Calculated properties

[CCSD(T)//ωB97X-D3(BJ)] gas-phase negative ion formation via e⁻ + OsS2 → OsS⁻ + S (remark: not checked against measurements; some of this molecule's thresholds have a large triples correction): thermodynamic energy threshold E_thr at 0 K = 2.62 eV
[binary-encounter-Bethe (BEB) theory on Hartree-Fock orbitals with an ωB97M-V threshold] gaseous MnBr, name: manganese monobromide (remark: not checked against measurements; Hartree-Fock's electronic state may differ from DFT's): maximum total electron ionization cross section σ_max = 8.17 Å², energy of the electron-impact ionisation cross-section maximum = 56 eV
[HSE06-D3(BJ)//r²SCAN+rVV10] Si(110) surface with its remaining dangling bonds terminated by H, reaction NH3(g) → NH2* + H* (dissociative adsorption) at two top atoms that surface each other across a trough (bare Si and bare Si), 1.25 nm² surface cell (remark: r2SCAN+rVV10 missed its lab check on barriers): energy barrier measured from the adsorbed state = 0.28 eV, transition-state energy relative to the separated reactants = -1.40 eV, reverse barrier = 1.05 eV
[scalar-relativistic Hartree-Fock] an isolated pair of neutral Co and I atoms, lowest electronic state found, head-on collision, by centre-of-mass energy (remark: not checked against measurements): internuclear separation at closest approach for E = 1 eV = 2.014 Å, internuclear separation at closest approach for E = 3 eV = 1.900 Å, internuclear separation at closest approach for E = 10 eV = 1.672 Å, internuclear separation at closest approach for E = 30 eV = 1.407 Å, internuclear separation at closest approach for E = 100 eV = 1.114 Å, internuclear separation at closest approach for E = 300 eV = 0.873 Å
[DFT (r2SCAN)] niobium in place of an tantalum atom in amorphous Ru50Ta50, unweighted average over sites (remark: a learned potential made the glass): atoms-in-molecules (AIM) charge on Nb = 0.95 e, Bader region volume of the Nb atom = 14.2 Å³, μ(Nb) = 0.0 μB, d_min(Nb–X), X = any neighbouring atom = 2.60 Å
[r²SCAN+rVV10] a-Si3N4 slab terminated by NH2 (4.3 nm⁻²) and NH (4.3 nm⁻²), reaction [C5H7O2]* + MoOF4 → F* + [C5H7O2]MoOF3 at a full inhibitor layer of acetylacetone (enol) (bound by Hacac + NH2* → C5H7O2* + NH3; 3.4 per nm²), 1.16 nm² supercell (remark: not checked against measurements; its edge-sharing tetrahedra may be unusually reactive; one patch of a glass that a learned potential made; the slab has a lower form): transition-state energy relative to the separated reactants = 1.87 eV, reaction barrier from the adsorbed state = 3.18 eV, reaction energy from the separated reactants to the adsorbed products = -0.76 eV, reaction energy between isolated reactants and isolated products = -0.81 eV
[r²SCAN with a full core hole] amorphous In-Zn-O with In:Zn = 1:3, O atom (neighbours Zn at 1.98 Å (which has 4 O), Zn at 2.00 Å (4 O), Zn at 2.06 Å (4 O), Zn at 2.09 Å (4 O)), melt-quench model no. 1, without defects, 1 eV smearing, energy calibration from the experimental ZnO peak position (remark: not checked against measurements; a learned potential made the glass): O K-edge absorption cross section at the 1st of 3 peaks = 1.19 Mb, absolute height of the 2nd of 3 peaks in the oxygen K-edge absorption spectrum = 0.60 Mb, absolute height of the 3rd of 3 oxygen K-edge absorption peaks = 0.43 Mb
[ωB97M-V/SMD//B3LYP-D4 with no outer waters] aqueous conversion of [Mn(C2H4O7P2)(H2O)4]²⁻ (octahedral, sextet, ligand bound by 2 phosphoryl O, protonated at alcohol O) to [Mn(C2H5O7P2)(OH)(H2O)2]²⁻ (trigonal bipyramidal, sextet, ligand bound by 2 phosphoryl O, protonated at alcohol O and phosphoryl O), balanced by liquid water; ligand, in any protonation state: 1-hydroxyethane-1,1-diphosphonate (remark: not checked against measurements): ΔG°(25 °C) = 11.4 kJ/mol